DFT results

According to GGA-PBEsol, a single W adatom on Cu(111) with Ag in a quarter of its top layer (remark: not checked against measurements; the added element's arrangement is assumed) has an activation energy for adatom hopping along the easiest direction of 0.509 eV and an exchange-mechanism migration barrier of the adatom at the surface of 0.776 eV.